Calculated properties

crystal; symmetry; system; method; remark; result
Y-doped layered hexagonal AlN (33.3% of cation sites, layers held flat); -; clamped to the wurtzite phase's (0001) plane at -2% biaxial strain, one quasi-random Al32Y16N48 cell; HSE06 on r2SCAN+rVV10 geometries; not checked against measurements; "top of the valence band relative to that in the wurtzite film after aligning at the anion sites 0.48 eV; conduction-band edge referenced to that of the wurtzite film, with anion-site alignment -0.38 eV"
amorphous oxide of In and Ga in the atomic ratio 1:1; -; defect-free, quenched sample 8; LAK ΔSCF on r2SCAN geometries; "such values missed their lab check; a learned potential made the glass"; "change in mean BE(O 1s) − mean BE(In 3d) vs. crystalline In₂O₃ 0.17 eV; change in the site-averaged binding-energy spacing ΔE_B(O 1s − Ga 2p) on going from crystalline β-Ga₂O₃ to the sample -0.31 eV"
pristine (010) facet of β-phase Ga₂O₃; -; "surface Ga atom (bonded to 3 O, and to Cl of the adsorbate; 0.3 Å below the adsorbate-free surface's top heavy atom) beside reacted MoO2Cl2 (split into ClMoO2 (on Ga and O) and Cl (on Ga)), coverage 0.73 per nm²"; r2SCAN ΔSCF on r2SCAN+rVV10 geometries; "its lab check passed, but had no case like this; the surface is metastable, as it has a lower form; other products may be lower"; "ΔE_B(Ga 2p3/2) relative to the substrate line 0.16 eV; Ga 2p3/2 initial-state shift vs. the substrate line 0.25 eV; final-state term of ΔE_B(Ga 2p3/2) relative to the substrate peak -0.09 eV"
gas-phase dissociative ionization e⁻ + Hf(NMe2)3(O2CH) → Hf(NMe2)3 + O2CH⁺ (rearranged) + 2 e⁻; -; -; ωB97M-V//ωB97X-D3(BJ); not checked against measurements; thermochemical threshold at 0 K 13.50 eV
amorphous In-Zn oxide (In:Zn = 5:1); -; "In atom (with a share of the trapped electrons; neighbours O at 2.12, 2.15 and 2.18 Å; nearest metal Zn at 2.76 Å; 1.23 Å from the defect) at an O vacancy (charge 0; the missing O was bonded to 2 In and 1 Zn; nearest metals In at 1.2 Å, In at 2.1 Å, Zn at 2.2 Å, Zn at 3.1 Å and In at 3.4 Å)"; r2SCAN; "not checked against measurements; a learned potential made the glass; with the core hole its sign may differ"; "In 1s binding energy shift in the initial-state approximation, relative to the In mean in the pristine film 0.66 eV; In 1s BE shift (initial state only, same atom, defective minus pristine) 0.69 eV"
oxygen vacancy near the a-La₂O₃/a-SiO₂ interface; -; 2.4 Å into the amorphous La2O3 from interface 1, total charge 0, reaction: the O vacancy + H2 → 2 H on its cations; RPBE; "one path at one site in one model; the start was held apart, and is no minimum; a doubtful saddle; no saddle lies above both ends; a lower spin state wasn't relaxed; not checked against measurements"; E_a,fwd 0.00 eV
bare wurtzite ZnO(10-10); -; "band of the Hf-Cl stretch of Cl bonded to Hf (mixed with the antisymmetric Zn-O stretch of O bonded to Hf and three Zn; one mode per cell) at the reacting site after the step HfCl4 → HfCl3* + Cl*, 1.3 nm² cell"; PBEsol; "such values missed their lab check in r2SCAN+rVV10; the product may have lower forms; less sure, as it couples to atoms that were held"; vibrational frequency in the harmonic approximation 381 cm-1
cubic ZrC (zirconium carbide); #225; vacancy-assisted platinum migration, on C's site, paired with a vacancy of C, rich limits set by the pure elements or spontaneous vacancies, ignoring other compounds; RPBE on r2SCAN geometries; "the same calculation in r2SCAN missed its lab check; diffusion in real samples may be far faster"; "activation energy for diffusion including vacancy formation in the zirconium-rich limit 2.92 eV; activation energy for diffusion including vacancy formation in the carbon-rich limit 3.79 eV"
bare (111)-oriented Al; -; band of the Al-Cl stretch of Cl bonded to Al and Mo (2 modes per cell) at the reacting site after the step MoCl5 → MoCl4* + Cl*, 1.1 nm² cell; rev-vdW-DF2; "not checked against measurements; the product may have lower forms"; IR intensity per cell with the field normal to the surface 4.8 km/mol
cubic boron arsenide; #216; iridium replacing boron; G0W0 from r2SCAN + r2SCAN relaxation energies; "spin-orbit coupling matters here, and is left out; less sure for a partly filled d or f shell; a charge may not be stable; not converged with the cell's size; not checked against measurements"; transition level ε(+1/+2) measured from the VBM 0.11 eV
γ-InSe (R3m) with Si on 2% of the In sites (3.4×10²⁰ cm⁻³); -; bulk layered crystal, periodic array of neutral dopants, site beside 3 Se and 1 In (in its layer's lower half, along z), at the undoped r2SCAN+rVV10 lattice, site symmetry 3m, no spin-orbit coupling; LAK on r2SCAN+rVV10 geometries; "not checked against measurements; another form is close in energy, and other methods may prefer it"; number of delocalised electrons contributed per dopant 1
zinc-blende InP; F-43m; O on P's site next to Si on In's site, charge 0, Cs symmetry, local vibrational mode: the highest of 8, mainly a stretch of Si-O; PBEsol at r2SCAN's lattice; -; ω_harm (64-site cell, 1 k-point) 832 cm-1